C9H24Cl2N2O (P-1) was studied in r2SCAN+rVV10, where its DOS effective mass m_d* of the conduction band equals 1.6 m0, its effective conduction band density of states (300 K) equals 5e+19 cm^-3, its ΔE to next CB equals 0.47 eV, its hole effective mass m_p* equals 15 m0, its density-of-states mass m_d* for holes equals 14 m0 and its N_v at 300 K equals 1.3e+21 cm^-3. PaRb3Sb3Se8 (R-3m) was studied in r2SCAN+rVV10, where its Sb quadrupolar coupling magnitude equals 41.8 MHz and its highest NQR transition frequency for Sb equals 12.5 MHz. AgF8H2Tc (P-1) was studied in r2SCAN+rVV10, where its ΔE_f equals -1.91 eV atom⁻¹. FrNpS2 (P6_3/mmc) was studied in r2SCAN+rVV10, where its V_zz(Fr) equals -41.1 ×10²¹ V/m², its asymmetry parameter of the electric field gradient at Fr equals 0.00, its V_zz(S) equals 0.75 ×10²¹ V/m², its asymmetry parameter of the electric field gradient at S equals 0.09, its S quadrupolar coupling magnitude equals 1.26 MHz and its highest NQR transition frequency for S equals 0.632 MHz. Within r2SCAN+rVV10, C15H21BrO (P21) is found to have a valence-band separation E_v1 − E_v2 of 0.00 eV. MnCu3Au2 (Fddd) was studied in r2SCAN meta-GGA, where its net magnetization equals 0.00 μB/atom. Within r2SCAN meta-GGA, IrRh4Ti (Cmmm) is found to have a real part of the dielectric constant at a wavelength of 633 nm of -15 and an imaginary part of the dielectric function at 633 nm of 40. Within r2SCAN+rVV10 shifted to the HSE06 gap, RbTlPbBr6 (P312) is found to have a n(0) of 1.96, a high-frequency dielectric constant of 3.84, a refractive index n (λ = 589 nm) of 2.07, a zero-frequency electronic birefringence Δn(0) of 0.031, an optical anisotropy Δn (589 nm) of 0.043 and a direct absorption edge (α = 1 μm⁻¹) of 2.48 eV. ordered Ba2.5Sr2.5In (C2/m) was studied in r2SCAN meta-GGA, where its ΔE_f equals -0.17 eV atom⁻¹. Within r2SCAN+U, BiCo2BP2O10 (P21/m) is found to have an average Bi Bader charge of 2.06 e, an average Co Bader charge of 1.48 e, an average B Bader charge of 2.44 e, an average P Bader charge of 3.89 e and an average O Bader charge of -1.52 e. O2Rb3S2V (Fmm2) was studied in HSE06 hybrid DFT, where its calculated minimum vertical gap between the valence and conduction bands equals 3.32 eV and its bandgap calculated with spin–orbit coupling (SOC) equals 3.26 eV. Ge2NiTb3 (Pnma) was studied in r2SCAN meta-GGA, where its average Bader volume of Tb equals 19.3 Å³, its average Bader volume of Ni equals 18.2 Å³ and its average Bader volume of Ge equals 29.2 Å³. Ag2Al7CaSr2 (R-3m) was studied in r2SCAN meta-GGA, where its V_zz(Sr) equals -1.13 ×10²¹ V/m², its asymmetry parameter of the electric field gradient at Sr equals 0.00, its Sr quadrupolar coupling magnitude equals 8.31 MHz, its highest NQR transition frequency for Sr equals 1.39 MHz, its V_zz(Ca) equals 1.43 ×10²¹ V/m² and its asymmetry parameter of the electric field gradient at Ca equals 0.00. Sr5N2Se2 (C2/m) was studied in r2SCAN+rVV10 shifted to the HSE06 gap, where its n(0) equals 2.30, its high-frequency dielectric constant equals 5.29, its refractive index n (λ = 589 nm) equals 2.59, its zero-frequency electronic birefringence Δn(0) equals 0.098, its optical anisotropy Δn (589 nm) equals 0.171 and its direct absorption edge (α = 1 μm⁻¹) equals 1.97 eV. Within r2SCAN meta-GGA, Ca2InZn2 (Immm) is found to have a Zn quadrupolar coupling magnitude of 6.33 MHz, a highest NQR transition frequency for Zn of 1.77 MHz, a V_zz(In) of 5.27 ×10²¹ V/m², an asymmetry parameter of the electric field gradient at In of 0.13, an In quadrupolar coupling magnitude of 98.5 MHz and a highest NQR transition frequency for In of 16.4 MHz. Within r2SCAN+rVV10, Bi4Ca3Cu2Zn2 (P-3m1) is found to have a Ca 3d projected DOS at the Fermi level (states/eV per Ca atom) of 0.006, a Cu 3d projected DOS at the Fermi level (states/eV per Cu atom) of 0.010, a Zn 3d projected DOS at the Fermi level (states/eV per Zn atom) of 0.001, a Bi 6s projected DOS at the Fermi level (states/eV per Bi atom) of 0.002 and a Bi 6p projected DOS at the Fermi level (states/eV per Bi atom) of 0.031.